Simulation summary

* tetragonal Hf-Mn-Rh compound Hf2MnRh (P4/mmm, No. 123), neutral manganese antisite on the rhodium site, periodic cell with 32 atoms: r²SCAN average outward breathing displacement of the defect's nearest neighbours -0.038 Å, maximum displacement of a host atom from its unrelaxed position 0.038 Å
* tetragonal LiVO2 (lithium vanadium oxide) (I41/amd, No. 141), neutral oxygen-site vacancy, periodic cell with 32 atoms: r²SCAN average outward breathing displacement of the defect's nearest neighbours 0.016 Å, maximum displacement of a host atom from its unrelaxed position 0.155 Å
* W2RuPt (I4/mmm), neutral Pt-on-W antisite, 32-atom cell: r²SCAN average outward breathing displacement of the defect's nearest neighbours 0.011 Å, maximum displacement of a host atom from its unrelaxed position 0.029 Å
* Hg2Zn2OF6 (Fd-3m), neutral O vacancy, 44-atom cell: r²SCAN average outward breathing displacement of the defect's nearest neighbours -0.196 Å, maximum displacement of a host atom from its unrelaxed position 1.268 Å
* monoclinic Ru-Rh-Pt compound Ru5Rh4Pt (Pm, No. 6), neutral ruthenium antisite on the rhodium site (next to 2 Pt, 6 Rh and 4 Ru), periodic cell with 40 atoms: r²SCAN average outward breathing displacement of the defect's nearest neighbours -0.012 Å, maximum displacement of a host atom from its unrelaxed position 0.017 Å
* KHfO3 (C2/m), neutral K vacancy, 40-atom cell: r²SCAN average outward breathing displacement of the defect's nearest neighbours -0.004 Å, maximum displacement of a host atom from its unrelaxed position 0.324 Å
* NbW3SSe7 (Pm), neutral Se vacancy (site 2 of 7), 24-atom cell: r2SCAN+rVV10 average outward breathing displacement of the defect's nearest neighbours -0.064 Å, maximum displacement of a host atom from its unrelaxed position 0.102 Å
* rhombohedral Nb-W compound NbW7 (R-3m, No. 166), neutral tungsten antisite on the niobium site, periodic cell with 32 atoms: r²SCAN average outward breathing displacement of the defect's nearest neighbours -0.015 Å, maximum displacement of a host atom from its unrelaxed position 0.016 Å
* tetragonal Ca-La-Pt compound CaLa2Pt2 (P4/mbm, No. 127), neutral platinum-site vacancy, periodic cell with 30 atoms: r²SCAN average outward breathing displacement of the defect's nearest neighbours 0.059 Å, maximum displacement of a host atom from its unrelaxed position 0.147 Å
* tetragonal Ti-Rh-Al compound TiRh2Al (I4/mmm, No. 139), neutral titanium antisite on the aluminum site, periodic cell with 32 atoms: r²SCAN (remark: doubtful: the result may have an error that comes from the set-up or the analysis) average outward breathing displacement of the defect's nearest neighbours 0.007 Å
* HfGe3Si2N8 (C2/m), neutral Hf-on-Ge antisite (6-fold site), 28-atom cell: r²SCAN average outward breathing displacement of the defect's nearest neighbours 0.103 Å, maximum displacement of a host atom from its unrelaxed position 0.120 Å
* orthorhombic W-Pd compound WPd2 (Immm, No. 71), neutral palladium antisite on the tungsten site, periodic cell with 27 atoms: r²SCAN average outward breathing displacement of the defect's nearest neighbours 0.026 Å, maximum displacement of a host atom from its unrelaxed position 0.049 Å
* rhombohedral SnGe3Te4 (R3m, No. 160), neutral germanium antisite on the tin site, periodic cell with 32 atoms: r²SCAN average outward breathing displacement of the defect's nearest neighbours -0.069 Å, maximum displacement of a host atom from its unrelaxed position 0.097 Å
* tetragonal CrPt6Sb (chromium platinum antimonide) (P4/mmm, No. 123), neutral antimony-site vacancy, periodic cell with 32 atoms: GGA-PBEsol average outward breathing displacement of the defect's nearest neighbours -0.062 Å, maximum displacement of a host atom from its unrelaxed position 0.105 Å
* tetragonal Y2IrPdC (yttrium iridium palladium carbide) (P4/mmm, No. 123), neutral palladium-site vacancy, periodic cell with 40 atoms: r²SCAN average outward breathing displacement of the defect's nearest neighbours 0.005 Å, maximum displacement of a host atom from its unrelaxed position 0.055 Å
* orthorhombic PtSnTe (platinum tin telluride) (Pca21, No. 29), neutral platinum antisite on the tellurium site, periodic cell with 24 atoms: r²SCAN average outward breathing displacement of the defect's nearest neighbours -0.067 Å, maximum displacement of a host atom from its unrelaxed position 0.233 Å